At the HSE06 hybrid DFT level, TiWAl10 [P312] (+1% biaxial strain in the (0001) plane) (remark: doubtful) shows a maximum local spin moment of 0.868 μB.